SrPb in Cmcm, No. 63 by GGA-PBEsol → density of states within about 0.2 eV of the Fermi energy 0.446 states/eV per atom
Ba2ZrNbO6 in Fm-3m by PW91 (remark: doubtful) → density of states within about 0.4 eV of the Fermi energy 0.208 states/eV per atom
selenium in Pbam, No. 55 by GGA-PBEsol → a 4.070 angstrom, lattice constant b 7.900 angstrom, c 2.775 angstrom
MgCdZnO3 in P3m1, No. 156, at a (0001) biaxial strain of -1% by PBE+D3 → computed widest band gap in the vicinity of the Fermi level 1.151 eV, computed energy of the lowest unoccupied state relative to the highest occupied state 1.151 eV
B3SbAs2(010) surface in Imm2, No. 44, d_slab = 10.5 Å by r²SCAN → electron affinity χ 4.65 eV
ScTaInC in P63mc, under +0.8% of biaxial strain in the (0001) plane by GGA-PBE → density of states within about 0.4 eV of the Fermi energy 0.310 states/eV per atom
Sr3Ca5In2Bi2 in Fmm2 by PET-OMat-S (machine-learned potential) → formation enthalpy -0.52 eV atom⁻¹
CsVBr3 in P63/mmc by SCAN (remark: not the ground state) → magnetic moment per atom 0.60 μ_B/atom
Zr4MoC5 in R-3m, No. 166, neutral carbon monovacancy (V_C) (site 3 of 3), pure-element reservoirs, 30-atom supercell by PET-MAD-S 1.6 (machine-learned potential) → formation energy -0.68 eV
Al4AsP3 in P-43m, No. 215 by PBE+D3(BJ) → formation enthalpy -0.53 eV atom⁻¹
beta-tin(110) surface, d_slab = 10.5 Å by GGA-PBE (remark: doubtful) → density of states within about 0.2 eV of the Fermi energy 0.642 states/eV per atom
indium bismuthide(11-20) surface in P63/mmc, No. 194, d_slab = 8.7 Å by GGA-PBE → average nearest-neighbor distance ⟨dNN⟩ 3.153 angstrom, slab thickness between the outermost nuclei 7.795 angstrom, minimum interatomic distance 3.137 angstrom